Simulation summary

When the gas-phase reaction WO2HI → WO2 + HI is calculated with transition-state theory on ωB97M(2)//PBE0-D3(BJ) (remark: not checked against measurements; the saddle lies below the separated products), the log10 of the high-pressure-limit rate constant in s⁻¹ at 200 °C is -24.4, the log10 of the high-pressure-limit rate constant in s⁻¹ at 300 °C is -17.2 and the log10 of the high-pressure-limit rate constant in s⁻¹ at 400 °C is -12.2.

We ran B3LYP-D4/C-PCM on the H3PO4-induced splitting of the Si–N bond in a water-solvated silicon nitride cluster (Si(NH2)(OH)2-NH2) (microsolvated by 3 extra waters, 1 mol/L etchant, associative route) (remark: this method missed its lab check; ωB97M-V's Si-N barriers are far below those from measured etch rates) and found that its ΔG(lower → upper point) at T = 25 °C using the barrier-determining pair from ωB97M-V is 26.6 kJ/mol.

We ran HSE06 at r2SCAN's lattice on S on the C site complexed with vanadium on the Si site in 4H-SiC (4H structure, charge state +2, defect slightly distorted from C_3v to Cs) and found that its average distance between the defect S atom and 3 neighboring Si atoms is 2.191 angstrom.

When gaseous GaH(NH2)2 (name: diamidohydridogallium) is calculated with ωB97M-V//ωB97X-D3(BJ), the N 2p character of the orbital vacated on vertical ionization is 99 % and the RMS radius of the orbital vacated by vertical ionization is 1.9 angstrom.

We ran r2SCAN + Landauer transport on the fcc Cu(111) / 1 atomic plane of hcp Ti(0001) / fcc Cu(111) junction (stack listed bottom to top, 4:3:4 surface unit cells, maximum strain 0.4%, twist between close-packed rows of successive crystals 30° then 30°, leads twinned) (remark: this method missed its lab check on sharp joins of pure metals; an idealized interface; a layer is distorted or partly rebuilt) and found that its specific resistance (resistance × area) is 1.30 fΩ m², its mean electron reflection probability is 59.2 % and its areal Landauer conductance is 0.4566 ×10¹⁵ S/m².

We ran ωB97M-V//PBE0-D3(BJ) on the gas-phase reaction Rh(acac)(cod) → Rh(cod) + acac (acac: acetylacetonato, cod: 1,5-cyclooctadiene) (remark: not checked against measurements) and found that its bond dissociation enthalpy at 298 K is 417.1 kJ/mol, its ΔG (298 K, 1 bar) is 349 kJ/mol, its ΔG (500 K, 1 bar) is 302 kJ/mol and its ΔG (700 K, 1 bar) is 254 kJ/mol.

We ran HSE06 on Y,Ge-codoped m-ZrO2 (P21/c), 12.5% Y and 6.25% Ge per cation site, compensating V_O on 3.12% of O sites (stress-free, Zr26Y4Ge2O62 SQS supercell, one configuration) (remark: not checked against measurements) and found that its ε_∞ (mean) is 4.31.

We ran rev-vdW-DF2 on the reaction Al(CH3CH(CH2)CH3)(Cp)* → Al(Cp)* + CH3CH(CH2)CH3* on Al-terminated θ-CuAl2(001) (remark: this method missed its lab check; a bond is so stretched that an adsorbate may be little more than its pieces; the path may not begin at the reactant's pose) and found that its activation energy from the adsorbed reactant is 0.41 eV.

We ran r2SCAN + T-matrix and Boltzmann transport on Si on the Ga site (SiGa) in GaSb-I (q = +1, no scattering by free electrons or holes) (remark: this method missed its lab check on dopants that give free carriers; the defect's scattering is probably a little low) and found that its phonon thermal conductivity at 300 K and a defect density of 1 × 10¹⁷ cm⁻³ is 36.2 W/(m·K), its phonon thermal conductivity at 300 K and a defect density of 1 × 10¹⁸ cm⁻³ is 36.2 W/(m·K), its lattice thermal conductivity at 300 K for a defect concentration of 1 × 10¹⁹ cm⁻³ is 35.5 W/(m·K), its κ_latt(300 K) at a defect concentration of 1×10²⁰ cm⁻³ is 31.0 W/(m·K) and its 300 K lattice thermal conductivity at a defect density of 1E21 cm-3 is 18.6 W/(m·K).

We ran ωB97M-V//r2SCAN+rVV10 with a CCSD(T) cluster correction on the etch step (*CH2)(*O)2SiF + CH3F(g) → (*O)2SiF2 + *CH2(CH3) (CH3F breaking the Si-C back bond; CH2 in place of one of the site's O neighbours) on α-cristobalite SiO2(101) with 4.9 single silanols per nm² (1.63 nm² cell) (remark: r2SCAN+rVV10 missed its lab check on barriers) and found that its ΔE‡ relative to the adsorbed state is 3.55 eV and its E_TS relative to the separated reactants is 3.22 eV.

When Cd on Si's site in zinc-blende SiGe in F-43m (an ordered alloy, net spin 2 μB at charge 0 and 1 μB at charge -1) is calculated with HISS (remark: the spin is unsure; from an extrapolated curve; such barriers missed their lab check, and real ones can be far lower), the classical electron capture barrier at charge 0 from the configuration coordinate diagram is 0.81 eV.

When SO3 → SO2 + O (gas phase) is calculated with r2SCAN-D4//ωB97X-D3(BJ) (remark: not checked against measurements), the bond dissociation energy (BDE) at 0 K is 3.73 eV.

When Rh on Ag's site in Ag in Fm-3m is calculated with RPBE (remark: the same calculation in PBEsol missed its lab check), the relaxation volume ΔV_rel is -6.1 Å^3, the slope of the defect formation energy versus biaxial strain in the (111) plane (tensile positive) is 32 meV/% and the strain derivative of the defect formation energy under uniaxial tension along [100] is 5 meV/%.

We ran HSE06 on r2SCAN+rVV10 geometries on Ti-doped Pbcn Hf0.5Zr0.5O2 (6.25 cat.% Ti) (ε_xx = ε_yy = 0% referred to the polar phase's (001) plane, this phase's own lowest-energy orientation, one SQS realization, Hf15Zr15Ti2O64) (remark: not checked against measurements) and found that its computed bandgap (counting any defect levels) is 5.1 eV.

When anatase TiO2 co-doped with 1 Ga and 1 Sb on Ti sites per 8 formula units (lowest-energy config. found, stress = 0, SG P-42m, ideal anatase axes, a ≤ b) is calculated with PBEsol on r2SCAN+rVV10 geometries (remark: this method missed its lab check), the clamped-ion permittivity ε_∞,a is 6.11, the optical dielectric constant along the b axis is 6.11 and the ε^∞_cc is 5.68.

We ran PBEsol on HSE06 geometries on the Zn–Zn complex (ZnSi–ZnSi) in diamond cubic Si (charge 0, spin 1, about D3d symmetry, nucleus: Si with 3 Si at 2.34 to 2.36 Å and 1 Zn at 2.38 Å, with the most spin, mean of 6 alike) (remark: the ground state is unsure; probably depends on the cell's size) and found that its Voronoi spin population of the atom is 0.089 electrons.

When monoclinic β-Ga2O3 (C2/m) with 1.11% of the O atoms replaced by F (6.3×10²⁰ cm⁻³) (ordered array of neutral impurities, 3 nearest-neighbor Ga of which 1 tetrahedral, pure host's r2SCAN lattice, local symmetry C_s, spin-orbit coupling neglected) is calculated with LAK on r2SCAN geometries (remark: not checked against measurements; another form is close in energy, and other methods may prefer it), the Fermi level relative to the conduction band minimum is 0.816 eV.

We ran r2SCAN with half a core hole on a random O atom in amorphous InGaZnO4 (cooled at 3 K/ps) (defect-free) (remark: such values missed their lab check; a learned potential made the glass) and found that its mean O K-edge absorption onset over 32 sites (cross-section threshold 0.25 Mb, 1 eV broadening, calibrated to the measured ZnO peak) is 532.20 eV, its min E_onset of the O K edge (32 sites, σ_abs = 0.25 Mb, broadening 1 eV, aligned to exp. ZnO peak) is 531.06 eV, its O K-edge XAS leading-edge position at a cross section of 0.25 Mb, maximum over 32 absorbing sites, with 1 eV broadening and energies calibrated to the measured ZnO peak is 533.64 eV, its standard deviation (1σ) of the O K-edge absorption onset over 32 sites is 0.57 eV, its average O K-edge XAS onset for the 6 atoms with 2 Ga and 1 Zn nearest neighbors (σ_abs = 0.25 Mb, 1 eV broadening, calibrated against the measured peak of ZnO) is 532.76 eV and its average O K-edge XAS onset for the 3 atoms with 1 Ga and 2 Zn nearest neighbors (σ_abs = 0.25 Mb, 1 eV broadening, calibrated against the measured peak of ZnO) is 532.24 eV.

When the reaction Si-C + NH3 → Si-NH2 + H-C of one molecule with one Si-C bond in amorphous SiBCN with 8% H (modelled as Si28B24N54C8H10) (at one 1.88 Å bond picked as typical, with the attacked Si bonded to 3 N and 1 C, and the leaving C to 1 B and 3 Si at angles of 77°, 99° and 115° to the bond, at the transition state) is calculated with r2SCAN+rVV10 (remark: the glass is a bond-switching model; other bonds change too; the highest of 2 saddles; the H passes by way of another atom; a higher saddle may lie on the way; the search may have missed a lower form), the net Bader charge of the silicon atom under attack is 3.04 e, the net atomic charge of the leaving C from Bader analysis is -2.55 e, the q_Bader(N of the molecule) is -1.48 e and the Bader charge on the transferred H atom is 0.43 e.

When gaseous BCl3(NH3) (name: amminetrichloroboron) is calculated with r2SCAN-D4//ωB97X-D3(BJ) (remark: not checked against measurements), the vertical ionisation energy (VIE) is 9.89 eV and the AIE is 9.77 eV.

When wz-Al0.67Sc0.33N with a cation-site B concentration of 16.7% ((0001) film biaxially strained by -1%, one Al24Sc16B8N48 SQS, P reversal in 48 f.u., lowest path found, path unconstrained) is calculated with HSE06 on r2SCAN+rVV10 geometries (remark: not checked against measurements), the polarization reversal barrier is 50.8 meV per formula unit.

When ReI4 → ReI3 + I (gas phase) is calculated with ωB97M-V//ωB97X-D3(BJ) (remark: not checked against measurements), the bond dissociation energy (BDE) at 0 K is 1.94 eV.

We ran transition-state theory on rev-vdW-DF2//r2SCAN+rVV10 on the reaction RuO4 → RuO3* + O* at a full inhibitor layer of methanesulfonic acid (bound by MeSO3H → CH3SO3* + ½ H2; 5.7 per nm²) on bare Ru(0001) (1.57 nm² cell, gas at 10 Pa) (remark: not checked against measurements; each molecule is taken to wait as the bound ion; from a constrained structure, not a true saddle; includes a rearrangement of the surface; the adsorbed precursor is ionized, so this holds only at about one per cell; the inhibitors move aside, over an unknown barrier; the top may be a constrained point on the way into the layer; with estimated vibrations) and found that its log10[k(250 °C)/s⁻¹] for the adsorbed precursor state reacting is -12.5.

When Ta-site Cu in amorphous TaC (averaged over sites) is calculated with PBEsol on r2SCAN geometries (remark: not checked against measurements; a learned potential made the glass), the substitution energy relative to bulk Cu and bulk Ta is 2.84 eV.